Simulation summary

Nb₂MoWSe₈, atomically thin sheet / GFN1-xTB (tight binding) (remark: doubtful: the cells may differ in a second way, such as a distortion that only some of them made, so their differences needn't come from the stated change) / energy of mixing from NbWSe4 and NbMoSe4 as such sheets -1.517 meV/atom